| crystal | symmetry | theory | remark | energy of mixing from Cu2CdSnTe4 and Cu2CdSnS4 in the I-42m structure [meV/atom] |
|---|---|---|---|---|
| CdCu2S3SnTe | Cm, monoclinic | hybrid DFT (HSE06) | doubtful: it includes the strain energy of another functional's geometry | 29.07 |